DFT results

DFT-HSE06 gives the (110) surface plane of Cd1 Pb2 Sn1 Te4 (P4mm) (slab thickness = 15.8 Å) (remark: doubtful: it includes the strain energy of another functional's geometry) a surface formation energy of 0.14 J/m^2.
PET-OMAD-S (machine-learned potential) gives GaAlBAs2P (C2) an incompressibility of 88 GPa.
DFT-PBEsol predicts that the (11-20) surface plane of C1 Nb2 Sb1 (R-3m) (slab thickness = 8.2 Å) has an electronic DOS in a window of about ±0.2 eV centered on the Fermi energy of 0.837 states/eV per atom.
rev-vdW-DF2 predicts that RhAsP (P21) has a conduction-band effective mass of 1.54 m_e.
DFT-r2SCAN predicts that the (001) surface plane of Ba2 Li3 N4 Nb1 (C2/c) (slab thickness = 19.1 Å) has a surface formation energy of 0.93 J/m^2.
DFT-PBEsol gives Co_Al (site 1 of 2) in Al3 O2 Sc9 (P-3m1) (11.1% Co-doped) a lattice constant a of 6.156 Å, a c of 7.514 Å, an average distance from the dopant site to its 12 nearest neighbors of 2.999 Å and a relative change in mean atomic volume of -0.875 %.
PET-OMat-S (machine-learned potential) predicts that the (100) surface of GeSc2Te4 (I-4m2) (5.8 Å film) has a surface formation energy of 0.13 J/m^2.
DFT-PBEsol gives the (010) surface plane of Mg3 S5 Se1 Zn3 (Cm) (slab thickness = 17.7 Å) a computed minimum direct band gap of 2.545 eV.
DFT-HSE06 predicts that a (110) film of RuNi2Cu2Al5 (about 8 Å thick (on the ordered crystal's own axes), with Ti for the outermost Al) has an electron work function of 4.29 eV.
DFT (LDA) predicts that the (11-20) surface plane of Al2 In1 N4 Sc1 (P3m1) (slab thickness = 8.3 Å) has a computed band gap of 1.44 eV.
r²SCAN+D3(BJ)-ATM gives Al2SnWO8 (Cm) a computed width of the largest electronic gap close to EF of 2.371 eV and a computed energy gap between occupied and unoccupied states of 2.371 eV.
DFT-r2SCAN predicts that neutral V_Sr in Ge2 Ni1 Sr1 (R-3m) (supercell size: 32 atoms) has an electronic DOS in a window of about ±0.4 eV centered on the Fermi energy of 0.387 states/eV per atom.
PET-OMAD-S (machine-learned potential) predicts that neutral V_Si (next to 1 C) in C1 Ge3 Si2 Sn2 (Cmm2) (vs. pure elements, 32 atoms/cell) has a defect formation energy of 2.43 eV.
r²SCAN+rVV10 gives the (10-10) surface plane of Ba1 Bi3 Ti1 (P6_3/mmc) (slab thickness = 19.5 Å) an electronic DOS in a window of about ±0.2 eV centered on the Fermi energy of 0.549 states/eV per atom.
MACE-MPA-0 (machine-learned potential) predicts that neutral V_Pt in La1 O6 Pt1 Sb1 (P312) (vs. pure elements, 54 atoms/cell) has a defect formation energy of 3.88 eV.
DFT (LDA) gives MgTm (Pm-3m) an electronic DOS in a window of about ±0.2 eV centered on the Fermi energy of 7.679 states/eV per atom, a mean Fermi velocity ⟨vF⟩ of 0.495 10⁵ m/s, a spin polarization P close to the Fermi level of -90.06 % and a maximum local spin moment of 1.211 μB.
r²SCAN+D3(BJ) predicts that TaS2H (R3m) has a volume per atom of 15.0 A^3/atom.
DFT-HSE06 predicts that the (11-20) surface plane of Au5 Cu1 Sn6 (P-31m) (slab thickness = 3.7 Å) (remark: doubtful: it includes the strain energy of another functional's geometry) has a surface formation energy of 0.51 J/m^2.
DFT-HSE06 gives the (100) surface of V2PtSi2 (P4/mbm) (9.3 Å film) an electron work function of 4.06 eV.
DFT-r2SCAN predicts that a neutral Ba vacancy (site 2 of 3) in Ba7BiSb2O2 (I4/mmm) (24-atom cell, from the pure elements) has a defect formation energy of 1.37 eV.
r²SCAN-L gives In2 N7 Sc2 Y3 (R3m) a computed width of the largest electronic gap close to EF of 1.104 eV and a computed energy gap between occupied and unoccupied states of 1.104 eV.
WC gives Hf1 Si8 Zr3 (Cm) an electronic DOS in a window of about ±0.4 eV centered on the Fermi energy of 0.294 states/eV per atom.
DFT-r2SCAN predicts that K_Sr in cubic perovskite CsSrF3 (1 of 8 replaced) has a lattice constant a of 4.774 Å, an average distance from the dopant site to its 6 nearest neighbors of 2.452 Å and a relative change in mean atomic volume of 0.669 %.
DFT-r2SCAN predicts that the (110) surface plane of Mg1 O4 S1 (I4_1/amd) (slab thickness = 9.3 Å) has an ionization potential of 8.31 eV.
rVV10 gives vanadium on the Ge site in As2 Ge2 Te5 (P-3m1) (1 of 8 replaced) a substitution energy E_sub of 0.19 eV.
DFT-r2SCAN predicts that the (10-11) surface plane of Cu7 Nb6 (R-3m) (slab thickness = 4.2 Å) has a surface formation energy of 2.21 J/m^2.
DFT-HSE06 gives a thin (100)-oriented layer of C1 Nb1 Ti2 (film thickness ~10 Å, plane indexed on the ordered lattice, Cr replacing the outermost Ti atoms) an electronic DOS in a window of about ±0.2 eV centered on the Fermi energy of 0.359 states/eV per atom, a spin polarization P close to the Fermi level of -2.84 % and a maximum local spin moment of 2.451 μB.
DFT-r2SCAN predicts that Ca_Na (site 2 of 2) in Cl1 F6 Na3 Sn2 (R-3c) (1 of 6 replaced) has a substitution energy E_sub of -1.16 eV.
PBEsol+SOC predicts that zircon-type YbVO4 (remark: 4f moments left out) has a maximum local spin moment of 0.000 μB.
DFT-r2SCAN gives the (11-20) surface plane of F6 In1 Mn1 V1 (P312) (slab thickness = 5.5 Å) a CBM depth below vacuum of 3.38 eV.
DFT-PBEsol predicts that a thin (0001)-oriented layer of In3 Rh2 (approximately 11 Å thick, with Cd on the outermost In sites) has a mean nearest-neighbour distance of 2.685 Å, a z_max − z_min of the atomic positions of 9.297 Å and a minimum distance d_min from a substitution site to any atom in the rest of the slab of 2.739 Å.
DFT-r2SCAN predicts that neutral V_Ge (site 7 of 11) in Ge11 Sn3 (R3m) (Ge-rich case, periodic cell with 42 atoms) has a defect formation energy of 1.44 eV.